DFT results

SrLaAg2Ge2 (space group P-3m1), (11-20) surface, 4.5 Å film by EV93 (remark: doubtful) -> near-Fermi-level density of states (DOS, window half-width ≈ 0.2 eV) 0.793 states/eV per atom
HfNi2B2 (space group I4/mmm), (100) surface, 6.8 Å film by r²SCAN -> near-Fermi-level density of states (DOS, window half-width ≈ 0.2 eV) 0.949 states/eV per atom
Rh2NiAl (space group Fm-3m, #225) by HISS -> near-Fermi-level density of states (DOS, window half-width ≈ 0.2 eV) 0.508 states/eV per atom, spin polarization near EF -77.89 %, maximum local spin moment 1.355 μB
NpTe (space group Fm-3m) by PBEsol -> near-Fermi-level density of states (DOS, window half-width ≈ 0.2 eV) 4.188 states/eV per atom, ⟨vF⟩ 0.852 10⁵ m/s, spin polarization near EF 89.87 %, maximum local spin moment 3.890 μB
Pd2NiTe2 (space group Ibam, #72), (0 1 0)-oriented surface, 16.9-Å-thick slab by HSE06 -> near-Fermi-level density of states (DOS, window half-width ≈ 0.2 eV) 0.404 states/eV per atom
Pt7Ga2Sn (space group I4/mmm, #139), (1 0 0)-oriented surface, 4.0-Å-thick slab by mBEEF (remark: doubtful) -> near-Fermi-level density of states (DOS, window half-width ≈ 0.2 eV) 0.535 states/eV per atom
Pd2AgSn4 (space group R-3m) by r2SCAN+D3(BJ) (remark: doubtful) -> near-Fermi-level density of states (DOS, window half-width ≈ 0.2 eV) 0.349 states/eV per atom
BaMgAuGa2 (space group Imm2, #44) by optB88-vdW -> near-Fermi-level density of states (DOS, window half-width ≈ 0.2 eV) 0.468 states/eV per atom
RuCoNi2 (space group R-3m, #166), (11-20)-oriented surface, 6.3-Å-thick slab by r²SCAN -> near-Fermi-level density of states (DOS, window half-width ≈ 0.2 eV) 1.087 states/eV per atom, spin polarization near EF -34.58 %, maximum local spin moment 2.071 μB
Ti3RuPd4 (space group P4/mmm), (110) surface, 4.5 Å film by HSE06 -> near-Fermi-level density of states (DOS, window half-width ≈ 0.2 eV) 0.487 states/eV per atom
NbVB (space group I4/mmm, #139), (0 0 1)-oriented surface, 13.0-Å-thick slab by rVV10+SOC -> near-Fermi-level density of states (DOS, window half-width ≈ 0.2 eV) 0.784 states/eV per atom
Ag3Al, (11-20) slab, around 9 Å in thickness by vdW-DF3-opt2 -> near-Fermi-level density of states (DOS, window half-width ≈ 0.2 eV) 0.317 states/eV per atom
Hf3Zr2CN4 (space group I4/mmm, #139), (1 1 0)-oriented surface, 6.8-Å-thick slab by r²SCAN (remark: doubtful) -> near-Fermi-level density of states (DOS, window half-width ≈ 0.2 eV) 0.222 states/eV per atom
Zr2ZnIn (space group I4/mmm, #139), (1 0 0)-oriented surface, 10.8-Å-thick slab by LDA (VWN) -> near-Fermi-level density of states (DOS, window half-width ≈ 0.2 eV) 1.056 states/eV per atom
Pt3Au (space group P4/mmm, #123), (1 1 0)-oriented surface, 7.9-Å-thick slab by r²SCAN -> near-Fermi-level density of states (DOS, window half-width ≈ 0.2 eV) 1.270 states/eV per atom
CaTiIr2Ge (space group I-4m2), (100) surface, 6.0 Å film by HSE12s -> near-Fermi-level density of states (DOS, window half-width ≈ 0.2 eV) 0.373 states/eV per atom
MgScGa (space group P-62m) by r2SCAN+D3(BJ)-ATM -> near-Fermi-level density of states (DOS, window half-width ≈ 0.2 eV) 0.211 states/eV per atom
BaFe2Si2 (space group I4/mmm, #139), (1 0 1)-oriented surface, 3.8-Å-thick slab by LDA -> near-Fermi-level density of states (DOS, window half-width ≈ 0.2 eV) 1.283 states/eV per atom, maximum local spin moment 1.936 μB
SrMgAg5 (space group I-4m2), (100) surface, 7.2 Å film by PBEsol (remark: doubtful) -> near-Fermi-level density of states (DOS, window half-width ≈ 0.2 eV) 0.362 states/eV per atom
Ca2In (space group Pnma), (010) surface, 5.3 Å film by r²SCAN -> near-Fermi-level density of states (DOS, window half-width ≈ 0.2 eV) 0.610 states/eV per atom
V3Mo4 (space group I4/mmm, #139), (1 0 0)-oriented surface, 4.6-Å-thick slab by BEEF-vdW -> near-Fermi-level density of states (DOS, window half-width ≈ 0.2 eV) 1.204 states/eV per atom
Sr2CuO2ClI (space group I4mm), (100) surface, 5.9 Å film by BEEF-vdW -> near-Fermi-level density of states (DOS, window half-width ≈ 0.2 eV) 0.498 states/eV per atom
BaRh2Zn (space group R3m), (11-20) surface, 10.9 Å film by HSE06 -> near-Fermi-level density of states (DOS, window half-width ≈ 0.2 eV) 0.494 states/eV per atom
AuAg (space group P-3m1), (10-11) surface, 9.6 Å film by PBEsol -> near-Fermi-level density of states (DOS, window half-width ≈ 0.2 eV) 0.281 states/eV per atom
BaPt4Al4, (101) film, about 8 Å thick (on the ordered crystal's own axes), with Ga for the outermost Al by BEEF-vdW -> near-Fermi-level density of states (DOS, window half-width ≈ 0.2 eV) 0.422 states/eV per atom
NbW2Mo (space group Immm, #71), (0 1 0)-oriented surface, 9.0-Å-thick slab by HSE06 -> near-Fermi-level density of states (DOS, window half-width ≈ 0.2 eV) 0.534 states/eV per atom
ZrNbSb (space group Pnma), (100) surface, 7.3 Å film by HSE06 -> near-Fermi-level density of states (DOS, window half-width ≈ 0.2 eV) 0.554 states/eV per atom
Ti3Ir2Pt, (101) slab, approximately 11 Å in thickness, {301}-oriented with respect to the parent tetragonal axes by vdW-DF2 -> near-Fermi-level density of states (DOS, window half-width ≈ 0.2 eV) 0.953 states/eV per atom
Mg4Y3Cu2 (space group C2/m, #12), (0 0 1)-oriented surface, 7.6-Å-thick slab by LDA (remark: doubtful) -> near-Fermi-level density of states (DOS, window half-width ≈ 0.2 eV) 0.863 states/eV per atom
Mn2CoZn (space group P4mm, #99), (1 1 0)-oriented surface, 4.0-Å-thick slab by v2-sregTM -> near-Fermi-level density of states (DOS, window half-width ≈ 0.2 eV) 1.008 states/eV per atom, spin polarization near EF -47.02 %, maximum local spin moment 3.499 μB
PtPd2Ge4 (space group R-3m), (11-20) surface, 5.9 Å film by r²SCAN -> near-Fermi-level density of states (DOS, window half-width ≈ 0.2 eV) 0.356 states/eV per atom
Ti7Mn2 (space group C2/m, #12), (1 1 0)-oriented surface, 11.5-Å-thick slab by PBEsol -> near-Fermi-level density of states (DOS, window half-width ≈ 0.2 eV) 1.140 states/eV per atom